Calculated properties

formula & space group & system & functional & distance from the Zn atom to its nearest neighbour, P (charge -1) [Å] & displacement of the Zn atom from the lattice site (charge -1) [Å] \\
\hline
Ga3AlP4 & P-43m & Zn on Ga's site, an ordered alloy & DFT (r2SCAN) & 2.36 & 0.01 \\